Computed values

crystal; space group; case; functional; remark; result
ScZrBi; I4/mmm; -; PBEsol; -; "C33 159.9 GPa; C44 29.42 GPa; Poisson's ratio (Voigt–Reuss–Hill average) 0.323; polycrystalline longitudinal sound velocity 3.925 km/s; shear sound speed (polycrystalline) 2.006 km/s; Debye temperature derived from elastic moduli 234.1 K"
Ba2ZnO2Br2; C2/m; in the Sr2ZnO2Br2 lattice; r2SCAN; without LO-TO splitting; highest Γ-point phonon frequency 731 cm^-1
TaCuAl; I4mm; -; WC; -; formation energy -0.19 eV atom⁻¹
ScYAlN3; P-3m1; -; MS0; doubtful: it includes the strain energy of another functional's geometry; formation energy -1.59 eV atom⁻¹